Calculations on a nanosheet of tin monoxide [Pmn2$_1$, orthorhombic] (1 layer) with PBE+D3(BJ) yield an E$_{vac}$ − E$_{CBM}$ of 2.85 eV. Measurements on SnO (P4/nmm) find an electron affinity of 3.8 eV (printed film about 4 nm thick, UPS).
Calculations on a (010)-oriented MnNa$_2$Cl$_4$ surface [Pbam, orthorhombic] (11.7 Å film) with DFT-PBEsol yield an E$_{vac}$ − E$_{CBM}$ of 3.39 eV.
Calculations on the (010) surface of HfZrO4 [Pc] (10.5 Å film) with rev-vdW-DF2 yield an E$_{vac}$ − E$_{CBM}$ of 3.40 eV.
With DFT-r2SCAN, we obtain for a (11-20)-oriented hexagonal zinc sulphide surface (3.8 Å film) an E$_{vac}$ − E$_{CBM}$ of 2.90 eV. In the lab, ZnS (phase not stated) shows an electron affinity of 3.9 eV (300 K).